Computed values

* added chlorine atom in amorphous TaC, in one cell, at the most stable site, with nearby atoms Ta 2.44, Ta 2.56, Ta 2.64, C 2.69 Å away: r2SCAN meta-GGA (remark: a most stable site has a host atom moved to another place, and a lower one may have been missed; a learned potential made the glass) Bader charge of Cl -0.70 e, rough partial volume of Cl 19.4 Å³, largest displacement of a host atom (one of Ta) 2.53 Å
* added chlorine atom in amorphous Ru₃₇Ta₃₇N₂₆, in one cell, at the most stable site, with nearby atoms Ru 2.40, Ta 2.47, Ru 2.55, Ta 2.76, Ta 2.86, Ta 3.07, Ta 3.13 Å away: r2SCAN meta-GGA (remark: a most stable site has a host atom moved to another place, and a lower one may have been missed; a learned potential made the glass) Bader charge of Cl -0.71 e, rough partial volume of Cl 20.6 Å³, largest displacement of a host atom (one of Ru) 1.91 Å
* bare 4H-SiC(11-20), Cl atom (bonded to Si of the surface) of reacted SiH2Cl2 (split into ClH2Si (on C and Si) and Cl (on Si)), coverage 0.93 per nm²: r2SCAN on r2SCAN+rVV10 geometries (remark: other products may be lower) Bader charge of Cl (ground state) -0.78 e, Bader charge of Cl (with the core hole, counting its charge) -0.02 e, adsorbate's gain of Bader electrons with the core hole (which overstates the charge transfer) 0.22
* α-cristobalite SiO₂(101) slab with single (Q3) silanols at a coverage of 4.9 nm⁻², Cl atom (in ClCrO2; bonded to Cr) of the adsorbed product of the step O-H* + CrO2Cl2 → O-CrO2Cl* + HCl, 0.61 nm⁻² coverage: r2SCAN on r2SCAN+rVV10 geometries (remark: the product may have lower forms; less sure, as electrons probably drifted into a level that the hole pulls down) Bader charge of Cl (with the core hole, counting its charge) 0.18 e, adsorbate's gain of Bader electrons with the core hole (which overstates the charge transfer) 0.25